Crystal  Method  E − E_start [eV]
Si: the Si(001) surface with 3 Cl added and 2 Si removed, structure 942c84  Ours   (PBEsol)  -0.28
HfO2: monoclinic HfO2 with 1 Ag, 1 C, 1 O and 1 H added, in charge state +2, structure 92ee82  Ours   (PBEsol)  0.05